## formation of HN(CH3)2* and Al* from Al(N(CH3)2)* and H* on the Al/Ir-terminated (110) surface of IrAl
optB88-vdW//rev-vdW-DF2 results
remark: the same calculation in rev-vdW-DF2 missed its lab check; the saddle has no imaginary mode on a rigid slab; the saddle is only one stage's, and another may be higher; DFT didn't follow the whole path
activation energy relative to the separately adsorbed reactants: 1.25 eV

## step NH* + O* → OH* + N* on the (10-15) facet of Ru
RPBE//rev-vdW-DF2 results
activation energy relative to the separately adsorbed reactants: 0.88 eV

## reaction hfac* + HI* → Hhfac* + I* on Ir(111), Hhfac: hexafluoroacetylacetone (enol), hfac: hexafluoroacetylacetonate
RPBE//rev-vdW-DF2 results
remark: the top lies below the separated reactants or products
activation energy relative to the separately adsorbed reactants: -0.09 eV

## C2H5 + O → C2H4 + OH reaction with all species adsorbed on Mo(321)
rev-vdW-DF2 results
remark: this method missed its lab check
activation energy relative to the separately adsorbed reactants: 1.37 eV